We ran r²SCANh on FeCoLi$_2$O$_4$ [P2/m] and found that its energy gap at the r²SCANh level is 2.32 eV and its E$_g$,dir − E$_g$ (r2SCANh) is 0.00 eV.